- Pt₅SiAs in #123: MACE-MPA-0 (machine-learned potential) (remark: without LO-TO splitting) highest zone-center phonon frequency 244 cm⁻¹
- ZnTe in #181: GLLB-SC calculated band gap 0.81 eV [expt.: ZnTe (F-43m): band gap 2.28 eV (298 K)]
- MgZrRuRh in #216: GGA-PBEsol (remark: without LO-TO splitting) highest zone-center phonon frequency 307 cm⁻¹
- CaAg₂In in #225, on the lattice of YAg2In: TM density of states within about 0.2 eV of the Fermi level 0.428 states/eV per atom